Q: What does DFT-r2SCAN give for Ta3FeCo7Sn (R3m) (at 3 GPa)?
A: The density of states N(E) averaged over approximately E_F ± 0.4 eV is 1.063 states/eV per atom, the spin polarisation near the Fermi level is -19.94 % and the maximum local spin moment is 2.236 μ_B.

Task: estimate the DFT-HSE06 result for O4SiSn (No. 149) (ε_biax = -1.5% in the (0001) plane) (remark: doubtful: the cell's symmetry or starting geometry may have kept it from a lower structure).
Answer: computed bandgap 3.72 eV

Task: estimate the SCAN result for Ga4SSe3 (No. 8) (under +0.75% shear between [010] and [100]).
Answer: computed bandgap 1.51 eV

Q: What does rev-vdW-DF2 give for HfZr2STe5 (Cm) (-0.5% biaxial strain in the (001) plane)?
A: The atomic volume is 28.9 Å³ per atom.